amorphous InGaZnO4 (cooled at 270 K/ps), defect-free, quenched sample 5
functional: r²SCAN ΔSCF
remark: such values missed their lab check; a learned potential made the glass
change in the mean binding-energy difference O 1s less In 3d (relative to crystalline In2O3): 0.07 eV
change in the mean binding-energy difference O 1s less Ga 2p (relative to crystalline β-Ga2O3): -0.35 eV
change in the mean binding-energy difference O 1s less Zn 2p (relative to crystalline ZnO): -0.31 eV